crystal & system & method & remark & point-defect segregation energy from bulk MgO (negative if exothermic) [eV] \\
\hline
diffusion of the O vacancy along the Σ5 (210)[001] symmetric tilt grain boundary in rock-salt MgO & charge 0 & DD-PBE0 & not checked against measurements; not relaxed in its magnetic state & -0.58 \\